{"formula": "splitting of the Si–N linkage of Si(OSiH3)2(OH)-NHSiH3 (a molecular model of silicon oxynitride) by HF acting with the H3O⁺ cation in aqueous media", "case": "3 further explicit waters, etchant at 1 mol/L, its parts already together, associative path", "xc": "B3LYP-D4/C-PCM", "remark": "this method missed its lab check; ωB97M-V's Si-N barriers are far below those from measured etch rates", "Gibbs energy rise at 25 °C (between the two points that set ωB97M-V's barrier) [kJ/mol]": 33.2}
{"formula": "HBr attack on a Ga(OH)2(H2O)-NH2 cluster representing GaN with Ga–N bond rupture in aqueous medium", "case": "3 further explicit waters, etchant at 1 mol/L, its parts already together, a path on which the metal first binds the new group", "xc": "B3LYP-D4/C-PCM", "remark": "this method missed its lab check; the metal has fewer neighbors than in many solids, so may react far more easily than its film; the metal may hold too few waters; ωB97M-V's barriers on metals are below measured ones", "Gibbs energy rise at 25 °C (between the two points that set ωB97M-V's barrier) [kJ/mol]": 46.7}
{"formula": "Si–F bond scission by OH⁻(aq) in the Si(SiH3)3–F cluster representing a halogen-etched Si surface", "case": "no further explicit waters, etchant at 1 mol/L, associative path", "xc": "B3LYP-D4/C-PCM", "remark": "this method missed its lab check; with so few waters the separated reactants lie too high, so the etchant seems too reactive", "Gibbs energy rise at 25 °C (between the two points that set ωB97M-V's barrier) [kJ/mol]": 16.3}
{"formula": "the aqueous cleavage of the Si-H bond of Si(SiH3)F2-H (a cluster model of silicon) by F⁻", "case": "3 further explicit waters, etchant at 1 mol/L, associative path", "xc": "B3LYP-D4/C-PCM", "remark": "this method missed its lab check", "Gibbs energy rise at 25 °C (between the two points that set ωB97M-V's barrier) [kJ/mol]": 84.7}
{"formula": "aqueous Si–N bond cleavage by OH⁻ at a Si(NH2)-NH corner site of the Si4(NH)6 cage model of silicon nitride (other corners H-terminated)", "case": "3 further explicit waters, etchant at 1 mol/L, associative path", "xc": "B3LYP-D4/C-PCM", "remark": "this method missed its lab check; ωB97M-V's Si-N barriers are far below those from measured etch rates", "Gibbs energy rise at 25 °C (between the two points that set ωB97M-V's barrier) [kJ/mol]": 54.2}
{"formula": "the aqueous cleavage of the Si-H bond of SiH(SiH3)2-H (a cluster model of silicon) by HF", "case": "3 further explicit waters, etchant at 1 mol/L, associative path", "xc": "B3LYP-D4/C-PCM", "remark": "this method missed its lab check", "Gibbs energy rise at 25 °C (between the two points that set ωB97M-V's barrier) [kJ/mol]": 98.0}
{"formula": "aqueous cleavage of the Si-H bond of Si(SiH3)3-H (a cluster model of silicon) by acid hydrolysis with H3O⁺", "case": "3 further explicit waters, etchant at 1 mol/L, direct path with no adduct", "xc": "B3LYP-D4/C-PCM", "remark": "this method missed its lab check; probably too high, as the hydronium must stay beside the bond", "Gibbs energy rise at 25 °C (between the two points that set ωB97M-V's barrier) [kJ/mol]": 141.8}
{"formula": "Si–N bond cleavage in the silicon nitride cluster model Si(OH)3-NH2 by two HF molecules in aqueous solution", "case": "3 further explicit waters, etchant at 1 mol/L, its parts already together, associative path", "xc": "B3LYP-D4/C-PCM", "remark": "this method missed its lab check; ωB97M-V's Si-N barriers are far below those from measured etch rates", "Gibbs energy rise at 25 °C (between the two points that set ωB97M-V's barrier) [kJ/mol]": 13.2}